First-principles data

r2SCAN run on TiV4Mo5 (P4/mmm) finished: stiffness matrix element C11 = 348 GPa, stiffness matrix element C12 = 165 GPa, stiffness matrix element C13 = 157 GPa, stiffness matrix element C33 = 339 GPa, stiffness matrix element C44 = 25.4 GPa, stiffness matrix element C66 = 23.6 GPa
r2SCAN run on La2O2(O2) (C2/m) finished: stiffness matrix element C44 = 69.3 GPa, stiffness matrix element C55 = 63.7 GPa, stiffness matrix element C66 = 55.1 GPa, stiffness matrix element C15 = 12.5 GPa, stiffness matrix element C25 = -0.3 GPa, stiffness matrix element C35 = 21.7 GPa
r2SCAN run on La9Y2Sc (P4/mmm) finished: stiffness matrix element C11 = 45.0 GPa, stiffness matrix element C12 = 18.1 GPa, stiffness matrix element C13 = 16.5 GPa, stiffness matrix element C33 = 39.4 GPa, stiffness matrix element C44 = 26.7 GPa, stiffness matrix element C66 = 26.4 GPa
r2SCAN run on HfZrRh (Cmcm) finished: stiffness matrix element C44 = 70.3 GPa, stiffness matrix element C55 = 50.5 GPa, stiffness matrix element C66 = 71.1 GPa
r2SCAN+U run on CuMn2Ti3(PO4)6 (P1) finished: stiffness matrix element C45 = -5.4 GPa, stiffness matrix element C46 = -9.0 GPa, stiffness matrix element C56 = -4.5 GPa
r2SCAN run on Pd6CuAg2 (C2/m) finished: stiffness matrix element C11 = 223 GPa, stiffness matrix element C12 = 141 GPa, stiffness matrix element C13 = 114 GPa, stiffness matrix element C22 = 197 GPa, stiffness matrix element C23 = 143 GPa, stiffness matrix element C33 = 215 GPa
r2SCAN run on yttrium metaphosphate (P21/m) finished: stiffness matrix element C46 = 9.2 GPa
r2SCAN run on Al2TeS4 (I4/m) finished: stiffness matrix element C11 = 53.9 GPa, stiffness matrix element C12 = -13.3 GPa, stiffness matrix element C13 = 11.9 GPa, stiffness matrix element C33 = 103 GPa, stiffness matrix element C44 = 20.0 GPa, stiffness matrix element C66 = 16.6 GPa